DFT results

monoclinic HfO2, F-Nb pair (F_{O}–Nb_{Hf}), charge -1, spin 1/2, on the O site with 3 Hf at a mean 2.08 Å, about C1 symmetry, nucleus: F with 2 Hf at 2.09 to 2.22 Å and 1 Nb at 2.24 Å, part of the defect, 2.24 Å from the atom with the most spin
functional: r2SCAN on HSE06 geometries
remark: this charge is never the stable one
spin-up minus spin-down electron count in the atom's Voronoi cell: 0.017 electrons